α-quartz SiO2 (P3221, #154), Si-site Cr, net spin 3 μB at charge -1 and 4 μB at charge -2, in a metastable form at charge -2; DD-r2SCAN; configuration-coordinate difference ΔQ between the q = -1 and q = -2 equilibrium geometries 3.45 amu^½ Å; max. atomic displacement, -1/-2 0.36 angstrom